Q: What does r2SCAN+rVV10 on rev-vdW-DF2 geometries give for an ordered monolayer of the thiol C4H10S (R-SH → RS* + H*, R = butyl, H* on a surface anion) on bare rutile TiO2(110) (3.49 molecules per nm², 2 per cell) (remark: this kind of calculation missed its lab check; sensitive to the slab's thickness; such changes were mostly too negative; protons moved, so the layer isn't quite the equation's product)?
A: The change in work function after coating, taken as the vacuum-level step with band bending neglected is -1.26 eV.

Task: estimate the ωB97M-V//r2SCAN+rVV10 result for AsH3 on the (101) surface of α-cristobalite SiO2 carrying 4.9 Si–CH3 groups per nm² (molecularly adsorbed at 0.61 per nm²) (remark: not checked against measurements).
Answer: adsorption energy E_ads (negative = exothermic) -0.20 eV

Q: What does r2SCAN + T-matrix and Boltzmann transport give for Mn on Si's site in diamond cubic Si (space group Fd-3m) (neutral, 3 unpaired electrons, 1e20 defects/cm³) (remark: this method missed its lab check; leaves out scattering by the defect's spin or reorientation; rough, as its electronic state depends on the k-points; sensitive to a small gap between the defect's levels)?
A: The decrease in the lattice contribution to the thermal conductivity at 300 K is 76 % and the increase in inverse thermal conductivity at 300 K is 20 m K/kW.

Q: What does PBE0-D3(BJ) on r2SCAN+rVV10 geometries give for one Xe atom in a-SiO2 (1 OH per 6 Si, Si36O75H6 supercell) (most favorable site in one cell, center to nearest glass atom 3.43 Å before insertion, shortest contact after insertion 3.50 Å for Xe–O) (remark: not checked against measurements; the glass is a bond-switching model)?
A: The gas insertion energy E_ins (w.r.t. the free gas, negative for binding) is -0.46 eV.